Simulation summary

[MACE-MPA-0 (machine-learned potential)] Au9Ag2Sn (P4/mmm), neutral C interstitial, 24-atom cell, from the pure elements: ΔEf = 4.0 eV
[HSE06] AlCSm3 (Pm-3m, No. 221), neutral C monovacancy, 40 atoms per supercell, pure elements as reference (remark: doubtful: it includes the strain energy of another functional's geometry): ΔEf = 0.7 eV
[PBEsol] As2MgPd4 (P1, No. 1), neutral As monovacancy (site 4 of 4), 28 atoms per supercell, pure elements as reference: ΔEf = 1.1 eV
[SevenNet-l3i5 (machine-learned potential)] FeNbRu2 (Fm-3m, No. 225), neutral Nb-on-Ru antisite defect, 32 atoms per supercell, pure elements as reference: ΔEf = 0.2 eV